First-principles data

r2SCAN+rVV10 predicts that GaAlNBi (space group Pmn21) has a lattice constant a of 3.196 Å, a lattice constant b of 9.443 Å, a lattice constant c of 5.261 Å, a density of 6.687 g/cm³ and a mean distance to the nearest neighbour of 2.129 Å.
r2SCAN gives In6PAs5 (space group C222) (remark: doubtful: the gap is so narrow that the bands may be inverted) a hole mass (harmonic mean over directions) of 0.046 m_e.